Computed values

formula; space group; case; theory; remark; result
fluorinated monoclinic ZrO2(-111), with 18.0 F per nm²; -; "reaction Zr(NH2)3* + F* → Zr vacancy + ZrF(NH2)3(g) at a top Zr atom (originally bonded to 6 F; already out on the surface, 6.4 Å from its lattice site), in a rebuilt form of the surface, 1.33 nm² cell"; ωB97M-V//r2SCAN+rVV10; "not checked against measurements; includes a rearrangement of the surface; the surface has many rebuilt forms, and lower ones may exist; the surface is metastable, as it has a lower form"; desorption energy of the etch product 4.36 eV
gas-phase dissociation Cr(C2Me2)(CO)4 → Cr(CO)4 + MeC≡CMe; -; C2Me2: 2-butyne; B2GP-PLYP-D3(BJ)//ωB97X-D3(BJ); not checked against measurements; bond dissociation energy at 0 K 2.21 eV
GaN; -; Au incorporated on the Ga sublattice, charge -1, spin 1/2, about C3v symmetry, nucleus: Ga with 4 N at 1.95 to 1.96 Å, 5.15 Å from the atom with the most spin; r2SCAN on HSE06 geometries; "the isotropic part lacks core polarization; in a test radical the isotropic part was over 25% off the all-electron value"; "isotropic ⁶⁹Ga hyperfine coupling a 26.4 MHz; axial ⁶⁹Ga hyperfine coupling b (A∥ = a + 2b) 1.86 MHz"
hydroxylated α-Al2O3(0001), with 15.3 bridging OH per nm²; -; "reaction O-SiH(NMe2)2* + H2O → O-SiH(NMe2)(OH)* + HNMe2 (co-reactant's ligand exchange; following O-H* + SiH(NMe2)3 → O-SiH(NMe2)2* + HNMe2; the grafted Si is bonded to one O of the surface), calculated in a cell of 1.37 square nanometers"; HSE06-D3(BJ)//r2SCAN+rVV10; -; lowest unoccupied level of the slab (after the step, with any gaseous product gone, relative to vacuum) -0.83 eV
CH3C(CH2)NC(CH2)NC(CH2)CH3* → CH3C(CH)NC(CH2)NC(CH2)CH3* + H* on η2-CuAl(001) (Al/Cu-terminated, axis convention b < c < a); -; -; harmonic transition-state theory on optB88-vdW//rev-vdW-DF2; the same calculation in rev-vdW-DF2 missed its lab check on barriers; "log10 of the forward rate constant in s⁻¹ (200 °C) 4.2; log10 of the forward rate constant in s⁻¹ (300 °C) 5.8; log10 of the forward rate constant in s⁻¹ (400 °C) 7.0; log10 of the backward rate constant in s⁻¹ (300 °C, per site at unit coverages) 4.6"
Mg3CdTe4; P-43m; interstitial Pd, an ordered alloy; DD-RSH-CAM; "a lower state may be missing; this method missed its lab check"; "highest stable charge 1 e; lowest stable charge 0.00 e"
amorphous In2O3; -; "O atom (bonded to 4 In; 2.60 Å from the defect) at an O vacancy with one H 3.8 Å away (charge -1; as H on metal; the missing O was bonded to 3 In; the metals nearest to the vacant site are In at 1.8 Å, In at 1.9 Å, In at 2.2 Å, In at 3.5 Å and In at 3.5 Å)"; r2SCAN; "not checked against measurements; a learned potential made the glass; it may ionize in a larger cell; metals trap two of the electrons, and in HSE06 such forms are almost never as stable as charge +1; without the cell's charged background, about 0.2 eV higher per unit of positive charge; with the core hole its sign may differ"; "initial-state O 1s binding-energy shift (relative to its element's mean in the defect-free film) 0.00 eV; initial-state O 1s binding-energy shift (relative to the same atom without the defect) -0.05 eV"
Pb monomer on Rh(111); -; -; RPBE; the same calculation in r2SCAN+rVV10 missed its lab check on metal adatoms; adsorption energy from the free atom (negative if bound) -3.745 eV
amorphous InGaZnO_x (In/Ga/Zn molar ratio 1/1/2); -; "O atom (bonded to 3 Zn; to 1 In and 3 Zn without the defect; 2.92 Å from the defect) at interstitial H (charge -1; as H on metal; nearest metals Zn at 1.6 Å, In at 1.9 Å, Ga at 2.5 Å, Ga at 3.0 Å and Ga at 3.4 Å)"; HSE06 on r2SCAN geometries; "such values missed their lab check; a learned potential made the glass; usually not the lowest form at this charge; includes a lasting rearrangement of the glass"; quadrupole coupling C_Q of ¹⁷O 2.88 MHz
gas-phase reaction Hf(CH3O)(MeCp)2(CH3) + B(OH)(OSiH3)2 → Hf(OB(OSiH3)2)(CH3O)(MeCp)2 + CH4; -; "second reactant: a molecular model of boron's hydroxyl; surface modeled: silica"; transition-state theory with Eckart tunneling on ωB97M-V//ωB97X-D3(BJ); "not checked against measurements; another of the model's groups binds in the highest saddle, which may lie too low"; "log10 of the rate constant in cm³ molecule⁻¹ s⁻¹ (100 °C, high-pressure limit) -20.5; log10 of the rate constant in cm³ molecule⁻¹ s⁻¹ (200 °C, high-pressure limit) -20.1; log10 of the rate constant in cm³ molecule⁻¹ s⁻¹ (300 °C, high-pressure limit) -19.7; log10 of the rate constant in cm³ molecule⁻¹ s⁻¹ (400 °C, high-pressure limit) -19.5"
one P atom on free-standing monolayer 1H-MoS2 with O in place of one S of the upper face; -; -; rev-vdW-DF2 on r2SCAN+rVV10 geometries; "barely checked against measurements; a lower state that displaces an atom of the sheet isn't counted"; "binding energy (at its deepest site, against the free atom, positive if bound) 1.13 eV; energy relative to an adatom on the pristine sheet (at its deepest site) -0.19 eV"
the aqueous cleavage of the Zr-O bond of ZrF3-OZr(OH)3 (a cluster model of ZrO2) by HF; -; 3 further explicit waters, etchant at 1 mol/L, a path on which the metal first binds the new group; PBE0-D3(BJ)/SMD//B3LYP-D4; "this method missed its lab check; includes the metal's uptake of water; the metal may hold too few waters; forms with a further bridge, which can be much lower, were left out"; "Gibbs energy of the first transition state relative to the separated reactants (Zr-F forms and H transfer, 25 °C) -51.4 kJ/mol; Gibbs energy of the first intermediate relative to the separated reactants (with the bond whole and a new group other than water on the metal, 25 °C) -110.5 kJ/mol; Gibbs energy of the second transition state relative to the separated reactants (2 H transfers, 25 °C) -59.9 kJ/mol; Gibbs energy of the second intermediate relative to the separated reactants (with the bond whole and a new group other than water on the metal, 25 °C) -115.7 kJ/mol; Gibbs energy of the third transition state relative to the separated reactants (Zr-O breaks, 25 °C) -65.7 kJ/mol"
a Si dangling bond (backed by two Si and one O) near the interface of HfO2 on Si(001); -; 0.6 Å into the Si from interface 2, the lower (001) face of Si against HfO2, total charge 0, reaction: Si-H + H2O → Si-OH + H2; RPBE; "one path at one site in one model; not checked against measurements"; "energy of the initial state relative to the neutral passivated site alone and H2O in the gas 0.56 eV; energy of the transition state relative to the neutral passivated site alone and H2O in the gas 2.05 eV; energy of the final state relative to the neutral passivated site alone and H2O in the gas -0.31 eV"
ferroelectric o-phase (Pca21) Hf0.5Zr0.5O2 (001) layer between two grounded Ta-terminated TaN (111) contacts; -; 8 cation planes thick, ordered alloy, rock-salt TaN strained to fit the film, abrupt single-domain model, polarization counted from cubic fluorite, with 1 O removed for each outermost cation at its top interface, polarized toward the top interface; TASK on r2SCAN+rVV10 geometries; "not checked against measurements; an electrode reconstructed; an electrode reconstructed in the reference capacitor"; shift of the top interface's electron barrier from the stoichiometric interface's -1.60 eV
(0001) surface of β-Si3N4 bearing 6.0 Si-H and 6.0 NH per nm²; -; recoil ejection of H from the surface, H recoil perpendicular to and away from the surface, site 0.37 Å below the outermost atom, 1 H–N surface bond, cell area 1.50 nm², 0 K; r2SCAN; -; "length of its H-N bond to the surface (before the kick) 1.01 Å; Bader charge of the kicked H (before the kick) 0.42 e; mean Bader charge of the N bonded to it (before the kick) -1.96 e"
the reaction Zr(CH3CH(CH2)CH3)CpCl2* → ZrCpCl2* + CH3CH(CH2)CH3* on Al-terminated D023-ZrAl3(110); -; -; optB88-vdW//rev-vdW-DF2; "the same calculation in rev-vdW-DF2 missed its lab check; the barrier may be too low, as DFT didn't follow the whole path"; activation barrier from the adsorbed reactant 0.07 eV